Formula	Space group	Method	Electronic DOS in a window of about ±0.2 eV centered on the Fermi energy [states/eV per atom]	⟨vF⟩ [10⁵ m/s]	Degree of spin polarisation around EF [%]	Maximum spin magnetic moment on a single atom [μ_B]
PtPd2Ni	Pmm2	LDA	1.865	2.321	-30.82	0.660